DFT results

monoclinic Mo$_2$Ti$_4$C$_3$P$_3$ (C2/c) was studied in r2SCAN meta-GGA, where its mean interband ε2 from 800 to 2500 nm equals 36. monoclinic AcCsGeS$_4$ (P2$_1$/m) was studied in r2SCAN+rVV10 shifted to the HSE06 gap, where its refractive index at long wavelengths equals 2.14, its electronic permittivity equals 4.57, its refractive index at 589 nm equals 2.21, its birefringence at long wavelengths equals 0.065, its birefringence at 589 nm equals 0.078 and its Abbe number equals 21. cubic NiSr$_4$Sb$_3$O$_{12}$ (Im$\bar{3}$m) was studied in r2SCAN+U, where its volume equals 13.2 Å³ per atom. tetragonal Sn$_4$AgPt$_3$Y$_2$ (P$\bar{4}$m2) was studied in r2SCAN meta-GGA, where its electrons per atom (filled shells, Y 4d) equals 2.0, its band centre from the Fermi level (filled shells, Y 4d) equals -2.24 eV, its electrons per atom (filled shells, Pt 5d) equals 9.1, its band centre from the Fermi level (filled shells, Pt 5d) equals -3.70 eV, its electrons per atom (filled shells, Ag 4d) equals 9.8 and its band centre from the Fermi level (filled shells, Ag 4d) equals -5.44 eV.